GeSi2Sn in P3m1, (0001) biaxial strain, ε = -1.5%
functional: HSE06
calculated band gap: 0.31 eV

Si2TiZr in Pmmn, at 12 GPa
functional: PBEsol
volume: 15.0 Å³ per atom

CoCu4Ni in R-3m
functional: WC
remark: doubtful: it includes the strain energy of another functional's geometry
formation energy: 0.61 eV per atom

AsGa4P3 in P-4m2
functional: PBE
hole mass (harmonic mean over directions): 0.164 m_e